H(ads) on Ir(211) with an existing CH<sub>3</sub> coverage of 8.2 nm⁻² (simulation cell of 1.09 nm² in the surface plane) was studied in r²SCAN+rVV10//rev-vdW-DF2 (remark: the same calculation in rev-vdW-DF2 missed its lab check on clean surfaces), where its E<sub>f</sub> [reference species: H<sub>2</sub>(g)] equals -0.56 eV and its change in E<sub>ads</sub> with respect to the pristine surface (positive = less strongly bound) equals 0.35 eV.
the Cl_O defect in a-In-Zn-O (In/Zn = 1/5) (averaged over sites, Fermi level at E<sub>C</sub>, chemical potentials from ½Cl<sub>2</sub> and ½O<sub>2</sub>) was studied in r²SCAN (remark: a learned potential made the glass; not checked against measurements; some sites trap no further electrons), where its charged-state formation energy (q = +1) equals 0.80 eV.
interstitial oxygen near the interface between amorphous HfO<sub>2</sub> and the underlying amorphous InGa<sub>3</sub>Zn<sub>2</sub>O<sub>8</sub> (5.9 Å into the amorphous InGa3Zn2O8 from interface 1, bonded to 1 Ga + 1 O + 1 Zn at charge 0, bonded to 3 Ga at charge -2, Fermi level at the VBM of amorphous InGa3Zn2O8, against O2 molecules) was studied in r²SCAN (remark: one site in one model; the defect moves or rebonds away from this site; its depth differs with its charge; not checked against measurements), where its ΔH<sub>f</sub> (q = -1) equals 2.28 eV.
Within HSE06, interstitial O near the interface of SiO2 on GaN(1-100) (0.6 Å into the amorphous SiO2 from interface 1, bonded to 2 Si at charge 0, Fermi level at the VBM of GaN, against O2 molecules) (remark: one site in one model; the defect moves or rebonds away from this site; not checked against measurements) is found to have a ΔH<sub>f</sub> (q = 0) of -1.37 eV.
Within r²SCAN, interstitial O near the interface of amorphous SiO2 on amorphous InGaZnO4 (1.2 Å into the amorphous InGaZnO4 from interface 1, bonded to 1 In + 1 O at charge +2, bonded to 2 Ga + 1 In at charge -2, Fermi level at the VBM of amorphous InGaZnO4, against O2 molecules) (remark: one site in one model; includes a wider rearrangement of the stack; not converged with the cell's size; not checked against measurements) is found to have a ΔH<sub>f</sub> (q = +2) of 0.45 eV.
CHCCH on the mixed aluminum/ruthenium-terminated RuAl (110) surface was studied in optB88-vdW//rev-vdW-DF2 (remark: the same calculation in rev-vdW-DF2 missed its lab check), where its ΔE<sub>form</sub> (ref. CH<sub>4</sub>(g) and H<sub>2</sub>(g)) equals 3.70 eV.
interstitial indium near the interface between amorphous HfO<sub>2</sub> and the underlying amorphous InGaZn<sub>4</sub>O<sub>7</sub> (2.7 Å into the amorphous HfO2 from interface 1, bonded to 5 O at charge +3, bonded to 2 Hf + 3 O at charge +1, Fermi level at the VBM of amorphous InGaZn4O7, against tetragonal In) was studied in HSE06 (remark: one site in one model; not converged with the cell's size; a hybrid's energy for a metal is a doubtful reference; not checked against measurements), where its ΔH<sub>f</sub> (q = +3) equals -8.43 eV and its ΔH<sub>f</sub> (q = +2) equals -3.77 eV.
Within HISS, interstitial H near the interface of SiO2 on relaxed Si0.5Ge0.5(001) (1.0 Å into the amorphous SiO2 from interface 2, bonded to 1 Ge + 1 Si at charge +1, bonded to 1 Si at charge -1, Fermi level at the VBM of Si0.5Ge0.5, against H2 molecules) (remark: one site in one model; not checked against measurements) is found to have a ΔH<sub>f</sub> (q = +1) of 0.75 eV, a ΔH<sub>f</sub> (q = 0) of 1.52 eV and a ΔH<sub>f</sub> (q = -1) of 2.39 eV.
the N(CH<sub>3</sub>)<sub>2</sub> adsorbate on the silicon-terminated (110) face of Mo<sub>3</sub>Si already covered by 11.8 additional silicon atoms per square nanometer (simulation cell of 1.35 nm² in the surface plane) was studied in rev-vdW-DF2 (remark: this method missed its lab check on clean surfaces; the surface itself rearranges), where its formation energy relative to CH<sub>4</sub>(g), NH<sub>3</sub>(g) and H<sub>2</sub>(g) equals 0.81 eV and its change in E<sub>ads</sub> with respect to the pristine surface (positive = less strongly bound) equals -0.16 eV.
CHOH on the (211) surface of rhodium precovered with 9.4 CO species per nm² (simulation cell of 1.07 nm² in the surface plane) was studied in RPBE//rev-vdW-DF2 (remark: the same calculation in rev-vdW-DF2 missed its lab check on clean surfaces), where its formation energy relative to CH<sub>4</sub>(g), H<sub>2</sub>O(g) and H<sub>2</sub>(g) equals 2.37 eV.
Within optB88-vdW//rev-vdW-DF2, atomic Si adsorbed on Al/Cu-terminated θ-CuAl2(101) (remark: the same calculation in rev-vdW-DF2 missed its lab check) is found to have a ΔE<sub>form</sub> (ref. SiH<sub>4</sub>(g) and H<sub>2</sub>(g)) of 0.11 eV.
Within r²SCAN+rVV10//rev-vdW-DF2, NiCl_ad on the mixed Al–Ni termination of NiAl(110) already covered by Ni adatoms at an areal density of 22.4 nm⁻² (simulation cell of 0.94 nm² in the surface plane) (remark: the same calculation in rev-vdW-DF2 missed its lab check on clean surfaces; the surface itself rearranges; may include the slab's own magnetism; the layer rearranges into a higher form than its reference, and a lower one may exist; an adsorbed state may be short-lived) is found to have a formation energy relative to Ni(s), HCl(g) and H<sub>2</sub>(g) of -1.31 eV and a change in E<sub>ads</sub> with respect to the pristine surface (positive = less strongly bound) of -0.92 eV.